* Ca3Ga2O6 (#167): r2SCAN meta-GGA formation energy -2.53 eV/atom
* Pd2Ni3GeSi3 (#38), [010]–[100] shear strain: +3.6%: r2SCAN meta-GGA mean distance to the nearest neighbour 2.380 Å, shortest distance from Ge to its first shell of neighbours 2.557 Å, longest distance from Ge to its first shell of neighbours 2.817 Å